Simulation summary

Crystal; Space group; Functional; Result
C9H11NO6S; P-1; r2SCAN+rVV10; electron effective mass along [100] 5.8 m₀
C24H24N10O8Zn; P-1, #2; r2SCAN+rVV10; "effective electron mass at 17° to the [10−1] direction 0.69 m₀; electron effective mass m* along a direction tilted 17° from the reciprocal axis b* 3.8 m₀; effective electron mass at 9° to the [111] direction 7.5 m₀"
La2TiNbN5; Cmc21, #36; r2SCAN; "electron effective mass along [100] 0.31 m₀; m_e* along c 0.63 m₀; electron effective mass along the b axis 1.4 m₀"
Co6OF11; Amm2; r2SCAN+U; electron effective mass along [100] 5.3 m₀
Li4Sr3Sn2N6; C2/m; r2SCAN; "effective electron mass at 9° to the [10−1] direction 0.25 m₀; electron effective mass along the b axis 0.27 m₀; effective electron mass at 6° to the [101] direction 0.34 m₀"
Na2TlHoBr6; R3; r2SCAN+rVV10; "electron effective mass in the ab plane 2.3 m₀; m_e* along c 2.8 m₀"
FrRbAt2O6; Pm, #6; r2SCAN; "m_e* along c 0.33 m₀; electron effective mass along the b axis 0.44 m₀; electron effective mass along [100] 0.87 m₀"
CsK2SbF6; R3; r2SCAN; "electron effective mass in the ab plane 1.4 m₀; m_e* along c 0.94 m₀"